Relaxed structures from a DFT study of Cr on Si's site at the perfect 60° dislocation in Si (Fd-3m)

They can include metastable forms and reference structures, such as a clean host or a free molecule. Learned potentials proposed many of the starting structures, and made any amorphous part.

The defect in the dipole's cell (CrSi575, net moment 4 μB), relaxed in r2SCAN:
576
Lattice="18.2425 -18.9558 -1.0481 21.6862 18.9558 0.6063 0 0 15.3992" pbc="T T T"
Si 17.633 -2.763 -0.056
Si 23.821 -0.423 -0.13
Si 25.949 0.43 -0.105
Si 19.802 -16.2 -0.008
Si 15.385 -15.432 0.008
Si 22.093 -15.402 0.012
Si 15.482 -3.599 0.006
Si 22.107 -3.571 -0.021
Si 24.316 -2.757 0.008
Si 15.605 -13.086 0.108
Si 22.264 -13.034 0.064
Si 17.817 -12.257 0.071
Si 24.541 -12.273 0.11
Si 17.875 -9.897 0.095
Si 24.59 -9.878 0.111
Si 20.089 -9.092 0.077
Si 13.495 -6.837 0.135
Si 20.043 -6.729 0.051
Si 26.844 -6.655 0.136
Si 15.638 -5.954 0.082
Si 22.256 -5.935 0.056
Si 11.299 -3.18 0.139
Si 13.526 -9.157 0.16
Si 26.848 -9.08 0.175
Si 29.096 -5.762 0.202
Si 29.099 -3.306 0.16
Si 11.326 -9.892 0.323
Si 31.534 -2.627 0.35
Si 10.896 -0.931 0.329
Si 9.126 -6.149 0.467
Si 38.784 -0.426 0.499
Si 32.232 -0.318 0.452
Si 34.49 0.4 0.511
Si 6.912 -6.795 0.586
Si 9.144 -3.862 0.578
Si 34.814 2.752 0.632
Si 4.99 -2.743 0.747
Si 30.718 3.816 0.844
Si 32.996 6.757 0.856
Si 5.432 -0.408 0.962
Si 7.709 0.311 1.035
Si 1.134 0.412 0.961
Si 30.782 6.105 0.967
Si 8.398 2.62 1.133
Si 28.595 9.851 1.113
Si 10.849 3.288 1.347
Si 10.844 5.741 1.302
Si 26.465 6.746 1.272
Si 13.09 9.057 1.324
Si 26.411 9.081 1.271
Si 24.304 13.068 1.339
Si 29.047 0.849 1.419
Si 28.591 3.103 1.357
Si 17.686 5.909 1.444
Si 24.302 5.924 1.408
Si 13.1 6.63 1.369
Si 19.897 6.707 1.441
Si 19.842 9.07 1.405
Si 15.347 9.858 1.38
Si 22.052 9.876 1.377
Si 22.098 12.236 1.392
Si 15.391 12.254 1.374
Si 17.665 13.019 1.412
Si 24.457 15.42 1.41
Si 15.637 2.724 1.506
Si 17.848 3.544 1.529
Si 24.444 3.575 1.535
Si 17.829 15.388 1.455
Si 20.114 16.186 1.467
Si 22.304 2.739 1.577
Si 13.983 -0.458 1.677
Si 16.124 0.386 1.674
Si 20.536 -0.421 1.751
Si 22.708 0.397 1.775
Si 16.461 -16.232 1.916
Si 18.713 -15.401 1.915
Si 18.758 -3.573 1.887
Si 14.381 -2.809 1.925
Si 20.942 -2.768 1.882
Si 27.142 -0.331 1.859
Si 18.909 -13.042 1.985
Si 14.563 -12.262 2.048
Si 21.152 -12.243 1.988
Si 21.209 -9.876 2.002
Si 16.788 -9.1 2.027
Si 23.449 -9.089 2.025
Si 16.735 -6.747 2.008
Si 23.414 -6.711 1.993
Si 18.919 -5.933 1.969
Si 25.649 -5.899 2.037
Si 12.367 -3.906 2.042
Si 25.538 -3.518 1.966
Si 27.777 -2.635 2.029
Si 14.603 -9.926 2.081
Si 27.974 -9.925 2.119
Si 30.231 -6.625 2.147
Si 12.435 -6.189 2.113
Si 32.521 -5.882 2.247
Si 10.231 -9.163 2.287
Si 32.641 -3.494 2.278
Si 34.987 -2.759 2.34
Si 31.225 0.683 2.325
Si 10.229 -6.863 2.354
Si 35.5 -0.426 2.427
Si 37.762 0.379 2.443
Si 5.867 -5.966 2.533
Si 8.128 -2.952 2.538
Si 5.94 -3.637 2.636
Si 33.939 3.617 2.634
Si 31.742 2.938 2.698
Si 34.044 5.945 2.748
Si 10.85 -0.894 2.775
Si 2.181 -0.395 2.888
Si 4.47 0.409 2.928
Si 29.706 6.826 2.945
Si 8.57 -0.669 2.954
Si 4.939 2.745 2.986
Si 29.694 9.129 3.014
Si 7.292 3.465 3.058
Si 7.415 5.856 3.093
Si 27.54 6.05 3.223
Si 9.707 6.595 3.203
Si 11.964 9.897 3.23
Si 25.32 9.914 3.191
Si 25.351 12.246 3.238
Si 12.162 2.625 3.331
Si 14.295 5.874 3.317
Si 23.198 6.728 3.326
Si 16.488 9.068 3.315
Si 23.142 9.08 3.295
Si 18.727 9.857 3.33
Si 18.775 12.226 3.335
Si 21.015 13.028 3.328
Si 14.415 3.492 3.4
Si 27.621 3.731 3.363
Si 21.015 5.914 3.374
Si 16.531 6.687 3.357
Si 21.188 15.39 3.382
Si 23.43 16.223 3.361
Si 12.698 0.305 3.506
Si 18.997 2.746 3.487
Si 25.546 2.791 3.475
Si 21.176 3.555 3.479
Si 17.227 -0.425 3.645
Si 19.389 0.398 3.648
Si 23.899 -0.402 3.731
Si 19.786 -16.195 3.838
Si 22.108 -3.562 3.83
Si 17.639 -2.768 3.803
Si 26.052 0.477 3.759
Si 15.457 -15.433 3.875
Si 22.078 -15.395 3.859
Si 22.258 -13.031 3.913
Si 17.83 -12.254 3.923
Si 17.882 -9.893 3.946
Si 20.095 -9.089 3.927
Si 20.047 -6.724 3.899
Si 15.641 -5.956 3.938
Si 22.26 -5.929 3.905
Si 15.492 -3.601 3.852
Si 11.226 -2.996 3.852
Si 24.321 -2.748 3.86
Si 15.62 -13.078 3.952
Si 24.536 -12.271 3.958
Si 24.587 -9.879 3.96
Si 13.541 -9.181 4.04
Si 26.845 -9.083 4.024
Si 13.512 -6.87 4.041
Si 26.838 -6.659 3.984
Si 29.091 -5.772 4.046
Si 29.083 -3.324 4
Si 11.335 -9.903 4.178
Si 31.513 -2.654 4.194
Si 32.102 -0.328 4.242
Si 9.139 -6.092 4.306
Si 34.426 0.401 4.332
Si 6.924 -6.75 4.429
Si 9.139 -3.794 4.404
Si 38.799 -0.428 4.358
Si 34.922 2.732 4.522
Si 5.014 -2.744 4.608
Si 30.798 3.786 4.703
Si 33.011 6.745 4.711
Si 5.53 -0.419 4.849
Si 1.124 0.417 4.809
Si 30.799 6.085 4.826
Si 7.876 0.291 4.97
Si 8.429 2.627 4.991
Si 28.6 9.898 4.961
Si 26.419 6.876 5.105
Si 26.393 9.182 5.111
Si 10.861 3.297 5.205
Si 10.849 5.746 5.157
Si 13.103 6.632 5.221
Si 13.092 9.057 5.175
Si 15.349 9.857 5.231
Si 22.056 9.876 5.229
Si 15.395 12.25 5.226
Si 22.101 12.238 5.244
Si 24.311 13.062 5.189
Si 28.726 2.973 5.274
Si 17.687 5.907 5.299
Si 24.3 5.947 5.252
Si 19.901 6.705 5.298
Si 19.844 9.07 5.258
Si 17.668 13.015 5.262
Si 17.834 15.383 5.306
Si 24.473 15.418 5.267
Si 20.116 16.186 5.317
Si 15.635 2.727 5.366
Si 22.306 2.754 5.422
Si 17.857 3.541 5.401
Si 24.445 3.593 5.382
Si 13.855 -0.498 5.504
Si 16.024 0.378 5.515
Si 20.55 -0.416 5.587
Si 22.707 0.409 5.597
Si 18.765 -3.571 5.742
Si 20.948 -2.763 5.734
Si 27.241 -0.329 5.721
Si 16.485 -16.233 5.797
Si 18.73 -15.403 5.785
Si 18.911 -13.043 5.843
Si 21.154 -12.243 5.843
Si 23.414 -6.709 5.845
Si 18.931 -5.93 5.821
Si 12.298 -3.731 5.807
Si 25.542 -3.513 5.816
Si 14.386 -2.807 5.766
Si 14.59 -12.272 5.904
Si 14.628 -9.946 5.941
Si 21.209 -9.874 5.856
Si 16.799 -9.094 5.879
Si 23.45 -9.089 5.877
Si 16.747 -6.739 5.859
Si 12.391 -6.056 5.93
Si 25.65 -5.896 5.888
Si 27.79 -2.647 5.879
Si 27.973 -9.921 5.969
Si 30.231 -6.621 5.996
Si 10.243 -9.135 6.125
Si 32.521 -5.88 6.095
Si 32.643 -3.492 6.126
Si 10.225 -6.833 6.193
Si 34.988 -2.761 6.187
Si 31.373 0.65 6.226
Si 35.47 -0.425 6.253
Si 37.75 0.382 6.284
Si 5.883 -5.943 6.39
Si 8.19 -2.943 6.412
Si 29.092 0.889 6.391
Si 5.984 -3.616 6.5
Si 31.835 2.939 6.549
Si 34.013 3.628 6.492
Si 34.071 5.954 6.603
Si 2.161 -0.395 6.722
Si 4.431 0.417 6.74
Si 4.932 2.749 6.826
Si 29.716 6.864 6.777
Si 8.772 -0.719 6.911
Si 7.288 3.479 6.897
Si 7.412 5.864 6.939
Si 29.704 9.163 6.851
Si 27.58 3.917 7.044
Si 27.511 6.197 7.018
Si 9.705 6.601 7.051
Si 11.964 9.9 7.08
Si 25.325 9.935 7.066
Si 25.362 12.266 7.101
Si 12.159 2.595 7.188
Si 14.29 5.868 7.169
Si 21.033 5.917 7.233
Si 16.526 6.685 7.208
Si 23.215 6.732 7.186
Si 16.486 9.065 7.166
Si 23.151 9.088 7.151
Si 18.724 9.857 7.181
Si 18.773 12.225 7.187
Si 21.012 13.027 7.178
Si 21.181 15.388 7.232
Si 23.419 16.221 7.205
Si 25.591 2.8 7.294
Si 14.404 3.484 7.253
Si 12.761 0.282 7.431
Si 19.048 2.754 7.356
Si 21.247 3.562 7.363
Si 17.238 -0.412 7.467
Si 19.419 0.405 7.489
Si 17.638 -2.756 7.649
Si 23.835 -0.398 7.556
Si 25.973 0.446 7.552
Si 19.802 -16.201 7.702
Si 22.092 -15.403 7.717
Si 15.487 -3.59 7.709
Si 22.114 -3.557 7.681
Si 24.323 -2.737 7.707
Si 15.453 -15.435 7.752
Si 15.621 -13.084 7.819
Si 22.263 -13.034 7.767
Si 17.829 -12.252 7.779
Si 24.54 -12.272 7.812
Si 17.882 -9.891 7.8
Si 24.59 -9.877 7.812
Si 20.095 -9.086 7.781
Si 13.504 -6.825 7.836
Si 20.049 -6.721 7.754
Si 26.844 -6.65 7.834
Si 15.647 -5.944 7.783
Si 22.262 -5.924 7.757
Si 11.304 -3.17 7.839
Si 13.543 -9.143 7.859
Si 26.848 -9.078 7.875
Si 29.098 -5.763 7.897
Si 29.101 -3.309 7.852
Si 11.344 -9.869 8.02
Si 31.539 -2.641 8.047
Si 10.896 -0.923 8.03
Si 32.22 -0.332 8.147
Si 9.133 -6.131 8.168
Si 38.785 -0.425 8.213
Si 34.492 0.393 8.21
Si 6.916 -6.761 8.284
Si 9.148 -3.847 8.278
Si 4.99 -2.743 8.447
Si 34.915 2.731 8.406
Si 30.837 3.853 8.487
Si 33.025 6.782 8.549
Si 5.431 -0.408 8.662
Si 7.707 0.311 8.734
Si 1.136 0.41 8.669
Si 30.812 6.141 8.661
Si 29.049 0.945 8.839
Si 8.394 2.62 8.831
Si 28.602 9.894 8.81
Si 28.677 3.208 8.913
Si 10.844 3.289 9.046
Si 10.842 5.741 9.002
Si 26.443 6.865 8.984
Si 13.09 9.056 9.024
Si 26.402 9.174 8.982
Si 24.305 13.068 9.044
Si 17.689 5.912 9.147
Si 24.327 5.947 9.114
Si 13.098 6.631 9.069
Si 19.901 6.71 9.146
Si 19.843 9.073 9.107
Si 15.347 9.857 9.082
Si 22.054 9.879 9.08
Si 22.099 12.239 9.093
Si 15.393 12.251 9.078
Si 17.667 13.018 9.115
Si 24.458 15.42 9.112
Si 15.64 2.728 9.21
Si 17.851 3.547 9.239
Si 17.83 15.387 9.162
Si 20.116 16.187 9.171
Si 22.435 2.771 9.316
Si 24.624 3.608 9.277
Si 13.985 -0.451 9.381
Si 16.125 0.391 9.379
Si 20.582 -0.396 9.462
Si 27.217 -0.28 9.488
Si 22.772 0.423 9.49
Si 18.73 -15.4 9.639
Si 18.772 -3.558 9.59
Si 14.386 -2.8 9.628
Si 20.96 -2.748 9.586
Si 16.485 -16.236 9.662
Si 18.915 -13.04 9.694
Si 21.157 -12.238 9.693
Si 21.215 -9.869 9.705
Si 16.788 -9.095 9.73
Si 23.455 -9.078 9.727
Si 16.74 -6.741 9.71
Si 23.425 -6.696 9.694
Si 18.927 -5.921 9.671
Si 25.66 -5.878 9.737
Si 12.373 -3.893 9.743
Si 25.56 -3.488 9.662
Si 27.801 -2.603 9.716
Si 14.559 -12.262 9.751
Si 14.602 -9.925 9.784
Si 27.973 -9.924 9.819
Si 30.23 -6.624 9.847
Si 12.446 -6.173 9.813
Si 32.519 -5.883 9.949
Si 10.255 -9.127 9.982
Si 32.637 -3.495 9.983
Si 34.981 -2.761 10.045
Si 31.16 0.722 9.955
Si 10.243 -6.834 10.055
Si 35.471 -0.425 10.144
Si 5.867 -5.959 10.241
Si 8.127 -2.948 10.241
Si 37.746 0.38 10.154
Si 5.939 -3.632 10.34
Si 33.91 3.619 10.343
Si 31.693 2.957 10.404
Si 34.037 5.943 10.448
Si 10.848 -0.893 10.476
Si 2.184 -0.398 10.593
Si 4.473 0.406 10.631
Si 29.749 6.917 10.63
Si 8.569 -0.666 10.655
Si 4.942 2.743 10.689
Si 29.718 9.202 10.708
Si 7.293 3.464 10.758
Si 7.415 5.855 10.794
Si 27.575 6.192 10.893
Si 9.707 6.596 10.903
Si 11.963 9.898 10.929
Si 25.32 9.927 10.925
Si 12.156 2.625 11.028
Si 28.002 3.942 10.982
Si 14.292 5.875 11.016
Si 23.208 6.728 11.034
Si 16.487 9.069 11.017
Si 23.145 9.082 10.997
Si 18.725 9.858 11.031
Si 18.775 12.226 11.037
Si 25.35 12.256 10.955
Si 21.016 13.028 11.03
Si 14.406 3.493 11.096
Si 21.024 5.917 11.076
Si 16.528 6.689 11.056
Si 21.189 15.389 11.085
Si 23.432 16.22 11.066
Si 12.694 0.306 11.207
Si 19.025 2.748 11.18
Si 21.214 3.56 11.176
Si 17.236 -0.424 11.344
Si 19.403 0.4 11.347
Si 25.85 2.894 11.265
Si 24.012 -0.333 11.446
Si 19.802 -16.197 11.55
Si 22.142 -3.524 11.53
Si 17.639 -2.77 11.503
Si 26.222 0.539 11.459
Si 15.414 -15.431 11.59
Si 22.089 -15.395 11.565
Si 22.263 -13.03 11.615
Si 17.824 -12.25 11.625
Si 17.884 -9.887 11.647
Si 20.1 -9.077 11.627
Si 20.061 -6.707 11.599
Si 15.632 -5.967 11.639
Si 22.278 -5.902 11.605
Si 15.49 -3.608 11.553
Si 11.224 -2.994 11.554
Si 24.369 -2.702 11.564
Si 15.61 -13.078 11.657
Si 24.539 -12.268 11.659
Si 24.59 -9.876 11.66
Si 13.51 -9.208 11.739
Si 26.847 -9.078 11.723
Si 13.5 -6.89 11.741
Si 26.84 -6.653 11.684
Si 29.091 -5.768 11.744
Si 29.09 -3.319 11.69
Si 11.297 -9.944 11.872
Si 31.497 -2.641 11.887
Si 31.998 -0.295 11.92
Si 9.138 -6.091 12.01
Si 34.353 0.415 12.028
Si 6.924 -6.748 12.136
Si 9.138 -3.793 12.106
Si 38.793 -0.431 12.06
Si 34.855 2.744 12.244
Si 30.325 3.695 12.214
Si 5.015 -2.746 12.314
Si 32.945 6.689 12.4
Si 1.123 0.417 12.51
Si 30.718 5.994 12.5
Si 5.533 -0.421 12.553
Si 7.878 0.29 12.673
Si 8.431 2.626 12.692
Si 28.604 9.901 12.669
Cr 28.125 2.224 12.763
Si 26.454 6.836 12.847
Si 26.408 9.153 12.828
Si 10.86 3.296 12.905
Si 10.849 5.746 12.856
Si 13.101 6.633 12.92
Si 13.091 9.058 12.874
Si 15.347 9.858 12.932
Si 22.055 9.875 12.93
Si 22.101 12.236 12.945
Si 15.393 12.251 12.929
Si 24.311 13.061 12.903
Si 17.684 5.905 12.995
Si 24.317 5.946 12.954
Si 19.897 6.704 12.995
Si 19.843 9.07 12.957
Si 17.666 13.014 12.963
Si 17.831 15.381 13.009
Si 24.474 15.417 12.974
Si 20.113 16.183 13.018
Si 15.627 2.723 13.053
Si 22.36 2.761 13.103
Si 17.847 3.538 13.08
Si 24.521 3.596 13.092
Si 13.851 -0.505 13.2
Si 16.019 0.374 13.208
Si 20.577 -0.409 13.278
Si 22.746 0.418 13.295
Si 18.77 -3.57 13.439
Si 20.956 -2.759 13.432
Si 16.471 -16.232 13.49
Si 18.722 -15.402 13.481
Si 18.91 -13.043 13.54
Si 21.153 -12.241 13.541
Si 23.421 -6.703 13.544
Si 18.93 -5.93 13.519
Si 12.292 -3.743 13.506
Si 25.561 -3.502 13.52
Si 14.38 -2.815 13.463
Si 27.295 -0.312 13.505
Si 14.557 -12.283 13.598
Si 14.61 -9.957 13.639
Si 21.211 -9.872 13.553
Si 16.786 -9.1 13.577
Si 23.452 -9.085 13.575
Si 16.744 -6.744 13.557
Si 12.38 -6.071 13.629
Si 25.657 -5.889 13.591
Si 27.815 -2.641 13.575
Si 27.975 -9.92 13.668
Si 30.229 -6.616 13.697
Si 10.223 -9.164 13.825
Si 32.517 -5.871 13.793
Si 32.633 -3.477 13.823
Si 10.215 -6.857 13.892
Si 34.98 -2.755 13.883
Si 35.439 -0.416 13.938
Si 37.73 0.383 13.975
Si 31.32 0.652 13.951
Si 5.883 -5.953 14.097
Si 8.188 -2.947 14.115
Si 33.776 3.638 14.135
Si 5.984 -3.623 14.205
Si 31.505 2.972 14.157
Si 34.027 5.944 14.297
Si 2.163 -0.394 14.419
Si 4.433 0.418 14.44
Si 29.103 0.803 14.47
Si 4.942 2.749 14.529
Si 29.682 6.806 14.47
Si 29.689 9.114 14.549
Si 8.772 -0.723 14.614
Si 7.294 3.479 14.599
Si 7.415 5.865 14.638
Si 27.667 3.645 14.715
Si 27.533 5.977 14.712
Si 9.708 6.602 14.751
Si 23.15 9.082 14.847
Si 11.964 9.904 14.779
Si 25.334 9.908 14.777
Si 25.366 12.246 14.808
Si 12.159 2.592 14.886
Si 14.403 3.481 14.947
Si 14.289 5.866 14.867
Si 21.027 5.914 14.925
Si 16.524 6.683 14.905
Si 23.211 6.728 14.882
Si 16.484 9.064 14.865
Si 18.722 9.854 14.88
Si 18.772 12.223 14.886
Si 21.011 13.024 14.877
Si 21.181 15.385 14.931
Si 23.417 16.223 14.906
Si 19.022 2.747 15.025
Si 25.571 2.783 15.044
Si 21.212 3.554 15.017
Si 12.759 0.277 15.128
Si 17.232 -0.42 15.155
Si 19.411 0.398 15.171
